Task: estimate the optB88-vdW result for a (1 1 0)-oriented surface of ordered K0.5Na0.5H (space group #123) (12.8 Å film).
Answer: IP 3.82 eV

Task: estimate the GGA-PBEsol result for sulfur on the bromine site (site 2 of 2) in Ba4GeBr4 (space group #215) (25% S).
Answer: average distance from the dopant site to its 4 nearest neighbors 2.971 Å and change in cell volume per atom -0.912 %

Q: What does GGA-PBE give for a (11-20)-oriented surface of ordered Mg0.25Cd0.75Se0.5Te0.5 (space group #156) (6.8 Å film)?
A: The calculated Eg (direct) is 1.804 eV.

Task: estimate the GGA-PBE result for manganese on the titanium site in TiTaO4 (space group #109) (25% Mn).
Answer: total spin magnetic moment of the cell 6.918 Bohr magnetons and largest atomic spin magnetic moment 3.903 Bohr magnetons

Q: What does GGA-PBE give for a (0 1 0)-oriented surface of Ge2N2O (space group #36) (11.7 Å film)?
A: The mean nearest-neighbor separation is 1.791 Å, the height difference between the highest and lowest nuclei in the film is 10.35 Å and the separation of the closest pair of atoms is 1.733 Å.

Task: estimate the MACE-MPA-0 (machine-learned potential) result for a (10-10)-oriented surface of TiTaC2 (space group #166) (3.6 Å film).
Answer: γ_surf 2.91 J/m2

Task: estimate the GGA-PBEsol result for a (10-10)-oriented surface of AlCu (space group #166) (4.8 Å film).
Answer: workfunction 4.35 eV

Q: What does GGA-PBE give for CdHgZnS3 (space group #156)?
A: The electron band mass is 0.08 m₀.

Task: estimate the r²SCAN result for the (100) surface of HfZrN (space group Pmn21) (8.2 Å film).
Answer: workfunction 3.16 eV

Task: estimate the GGA-PBEsol result for silicon on the phosphorus site (site 1 of 2) in NbP (niobium phosphide) (space group #44) (under +0.75% of biaxial strain in the (100) plane, 1 in 18).
Answer: substitutional energy 1.55 eV

Task: estimate the HSE06 result for a neutral Pt-on-Ti antisite in TiPtSi (space group I-4m2) (under -0.8% of biaxial strain in the (001) plane (on the ordered crystal's own axes), 24-atom cell).
Answer: calculated largest Eg near the Fermi energy 0.327 eV and calculated HOMO-LUMO gap 0.167 eV

Task: estimate the r²SCAN result for a neutral Si vacancy (next to 9 Si, 2 Ti and 3 Zr) in ZrTiSi4 (space group F222) (36-atom cell, from the pure elements).
Answer: formation energy E_f 2.26 eV